compound  system  functional  remark  partial charge of the reacting Ru atom at the transition state from Bader analysis [e]  partial charge of the reacting C atom at the transition state from Bader analysis [e]  partial charge of the reacting H atom at the transition state from Bader analysis [e]
Ru(0001) (clean surface)  reaction Hf(NMe2)4 → C8H23HfN4* + H* (by C-H scission; Hf(NMe2)4 = tetrakis(dimethylamido)hafnium) at a full inhibitor layer of (dimethylamino)trimethylsilane (bound by SiMe3(NMe2) → SiC5H14N* + ½ H2; 1.9 per nm²), less one molecule per cell,, 1.57 nm² supercell  r²SCAN+rVV10  an unconfirmed saddle; the inhibitors move aside, over an unknown barrier  0.05  0.23  -0.04